Computed values

When rutile VO2 (P4_2/mnm) ((001)-plane biaxial strain: -0.5%) is calculated with SCAN (remark: doubtful), the density of states within about 0.2 eV of the Fermi energy is 0.911 states/eV per atom.